First-principles data

hybrid DFT (HSE06) run on potassium lithium lead selenide KLiPbSe2 (space group C2/m, No. 12) finished: calculated layer band gap = 2.57 eV
DD-RSH-CAM run on copper mercury gallium sulfide CuHg2GaS4 (space group I-4, No. 82), missing copper atom finished: transition level above valence band (0/-1) = 0.77 eV, transition level below conduction band (0/-1) = 0.50 eV
r2SCAN+rVV10 run on Na2Se2 (space group P63/mmc), (10-11) surface, ending in half a plane of Na over Na and Se, from the bulk band edges finished: ionization energy = 3.42 eV
DFT (r2SCAN) run on ErCu4Au intermetallic (space group F-43m, No. 216), (1 1 0) surface plane, half a layer of Cu termination above ErCu2Au finished: work function = 4.19 eV
r2SCAN with HSE06 band edges run on ZnAlAsSe (space group R3m), Li on Zn's site (remark: further charges may be stable) finished: emission width at 300 K (electron capture at charge 0) = 0.40 eV
DD-RSH-CAM run on CaGe4O9 (space group C2, No. 5), antimony atom occupying a germanium lattice site, crystallographic site 2a located at 0, 0.69, 0 finished: transition level above valence band (+1/-1) = 6.31 eV, transition level below conduction band (+1/-1) = 0.84 eV
hybrid DFT (HSE06) run on tellurium dioxide (space group C2/c, No. 15), fluorine atom occupying an oxygen lattice site finished: transition level above valence band (+1/-1) = 2.68 eV, transition level below conduction band (+1/-1) = 1.09 eV
DFT (r2SCAN) run on gold gallium oxide AuGaO2 (space group R-3m, No. 166), (01-12) surface plane, O termination above AuGa finished: calculated gap at face = 0.12 eV
DFT (r2SCAN) run on Ag2ZnAlF7 (space group Imma), (011) surface, ending in 2 F over F and, on the other side, ending in F over F and 2 F finished: mean surface energy = 0.53 J/m², empty surface states below conduction bottom = 0.20 eV, mean tensile surface stress averaged over directions = 1.6 N/m
hybrid DFT (HSE06) run on CuMg(SeO4)2 (space group P21/c, No. 14), (0 0 1) surface plane, O termination above O, Se, O and O, from the bulk band edges finished: ionization energy = 11.23 eV
DFT (r2SCAN) run on β1-Cu3Al (space group Fm-3m, No. 225), V at infinite dilution (remark: it replaces Cu) finished: heat of solution at saturation = 0.66 eV, change of volume = 4.4 Å³ per solute atom, solute moment = 1.7 μB
DFT (r2SCAN) run on SnGe3 (space group P-4m2), dilute P solute (remark: it replaces Ge; with a chemical potential of 0.0 eV for the replaced atom) finished: heat of solution from its element = 0.37 eV